Simulation summary

Compound, Case, Method, Remark, Nuclear quadrupole coupling constant C_Q of ⁷¹Ga [MHz]
amorphous In-Ga-O with In:Ga = 1:2, "Ga atom (bonded to 4 O; 3.76 Å from the defect) at interstitial H (charge -1; as H on metal; nearest metals Ga at 1.7 Å, In at 2.1 Å, Ga at 2.5 Å, Ga at 3.1 Å and Ga at 3.4 Å)", LAK on r2SCAN geometries, "such values missed their lab check; a learned potential made the glass; usually not the lowest form at this charge; the sign means little, as η is near 1", 11.9